DFT results

* clean GaAs(110), intact adsorbed ZrCl4, adsorbed at an areal density of 0.74/nm²: r²SCAN on r²SCAN+rVV10 geometries shift of the vacuum level by the adsorbate (relative to the adsorbate-free surface) 0.48 eV
* a-InGaO (In:Ga = 2:1), O atom (bonded to 2 In and 1 Ga; 3.89 Å from the defect) at an O vacancy holding one H (charge -1; as H on metal; the missing O was bonded to 2 In and 1 Ga; nearest metals Ga at 1.5 Å, In at 2.0 Å, In at 2.6 Å, In at 3.2 Å and Ga at 3.2 Å): DFT (r2SCAN) (remark: not checked against measurements; a learned potential made the glass; it may ionize in a larger cell; metals trap two of the electrons, and in HSE06 such forms are almost never as stable as charge +1; without the cell's charged background, about 0.2 eV higher per unit of positive charge; with the core hole its sign may differ) initial-state O 1s binding-energy shift (relative to its element's mean in the defect-free film) -0.50 eV, initial-state O 1s binding-energy shift (relative to the same atom without the defect) 0.04 eV
* (110) slab in vacuum with 10 cation layers cleaved from bulk rock-salt GaN (space group Fm-3m), 3 adsorbed H2O per face in a 2×2 cell (50 Å²): r²SCAN on r²SCAN+rVV10 geometries (remark: the same calculation in r2SCAN+rVV10 missed its lab check; the film's outer layers changed phase; the bare film is only metastable) energy change from the bare film (per H2O taken up, negative if favorable) -3.687 eV
* tetragonal SrTiO3, Cr on the Ti site (CrTi), charge +1, spin 1/2, about C1 symmetry, nucleus: O with 1 Cr at 1.75 Å, 1 Ti at 2.28 Å and 3 Sr at 2.63 to 2.82 Å, 1.75 Å from the atom with the most spin: hybrid DFT (HSE06) (remark: some of the distortion may be the host's own) net p spin on the atom (in its PAW sphere) -0.074 electrons